We ran TASK on r²SCAN geometries on zirconium-doped c-SrTiO3 (Pm-3m) (Zr on 12.5% of Ti sites, 2.1×10²¹ Zr atoms per cm³) (neutral dopants in a periodic supercell, undoped r2SCAN lattice parameters, without SOC) (remark: not checked against measurements; forms that distort the whole host were lower) and found that its root-mean-square matrix element for electron scattering by dopants, multiplied by the cell volume, at wavevector transfer 0.80 Å⁻¹ and 0.09 eV from the band edge is 80 eV Å³.